Q: What does HSE give for BiP2O7 in P21?
A: The computed band gap is 0.00 eV.

Task: estimate the HSE result for orthorhombic K8P2S in Immm, orthorhombic.
Answer: computed band gap 1.31 eV

Q: What does HSE give for monoclinic Gd3K3P4S16 in C2/c, monoclinic?
A: The computed band gap is 3.40 eV.

Task: estimate the r2SCAN+U+rVV10 result for trigonal BaCsI8Mn2 in P-3, trigonal.
Answer: computed band gap 0.00 eV

Q: What does HSE give for cubic CaCu3F12Li4 in Im-3, cubic?
A: The computed band gap is 5.53 eV.

Task: estimate the HSE result for rhombohedral La2O12S3 in R-3c, rhombohedral.
Answer: computed band gap 7.45 eV

Q: What does r2SCAN+U give for monoclinic Cl8KRb2U in P2/m, monoclinic?
A: The computed band gap is 1.01 eV.

Task: estimate the HSE result for Ag2ZnGeTe4 in I-42m.
Answer: computed band gap 0.34 eV